Computed values

Task: estimate the GAM result for Sr₅Ta₂Sb₂O₁₅ (P3m1) (remark: doubtful: it includes the strain energy of another functional's geometry).
Answer: enthalpy of mixing ΔH_mix from the P3̄m1 end members Sr₅Ta₄O₁₅ and Sr₅Sb₄O₁₅ -14.55 meV/atom